First-principles data

Q: What does r2SCAN meta-GGA give for hexagonal PtDyP (space group P-6m2, No. 187)?
A: The states at Fermi level with spin-orbit coupling is 0.37 per eV per atom.

Q: What does r2SCAN+rVV10 shifted to the HSE06 gap give for monoclinic UCa2Rb2S6 (space group C2/m, No. 12)?
A: The refractive index at long wavelengths is 2.13, the electronic permittivity is 4.52, the refractive index at 589 nm is 2.28, the birefringence at long wavelengths is 0.107, the birefringence at 589 nm is 0.158 and the onset of direct absorption at 1 per μm is 2.90 eV.

Task: estimate the r2SCAN+U result for rhombohedral VGaCs2F6 (space group R-3m, No. 166).
Answer: calculated band gap 1.9 eV

Q: What does r2SCAN meta-GGA give for cubic BiAgFr2F6 (space group Fm-3m, No. 225)?
A: The electrons per atom (filled shells, Ag 4d) is 9.9, the band centre from the valence band top (filled shells, Ag 4d) is -1.27 eV, the electrons per atom (filled shells, Bi 6s) is 1.8, the band centre from the valence band top (filled shells, Bi 6s) is -8.67 eV, the electrons per atom (filled shells, Bi 6p) is 1.0 and the band centre from the valence band top (filled shells, Bi 6p) is -5.52 eV.

Q: What does r2SCAN+rVV10 give for rhombohedral Tl3KCs4Br8 (space group R-3m, No. 166)?
A: The electron density of states mass is 0.54 m_e, the effective density of conduction states at 300 K is 1e+19 per cm³, the distance to the next conduction band is 0.59 eV, the hole mass is 2.4 m_e, the hole density of states mass is 4.4 m_e and the effective density of valence states at 300 K is 2.3e+20 per cm³.

Q: What does r2SCAN meta-GGA give for monoclinic Ga3V4Hf2C3 (space group C2/c, No. 15)?
A: The band centre from the Fermi level (filled shells, Ga 4p) is -3.75 eV, the electrons per atom (filled shells, C 2p) is 3.3 and the band centre from the Fermi level (filled shells, C 2p) is -4.40 eV.

Q: What does r2SCAN meta-GGA give for V4Au2CN (space group P-3m1)?
A: The electrons per atom (filled shells, V 3d) is 3.8, the band centre from the Fermi level (filled shells, V 3d) is -2.52 eV, the electrons per atom (filled shells, Au 5d) is 9.6, the band centre from the Fermi level (filled shells, Au 5d) is -4.95 eV, the electrons per atom (filled shells, C 2p) is 3.3 and the band centre from the Fermi level (filled shells, C 2p) is -4.59 eV.

Task: estimate the r2SCAN+U result for tetragonal V3Rb2O8 (space group P4bm, No. 100).
Answer: hole mass (in the ab plane) 5.2 m_e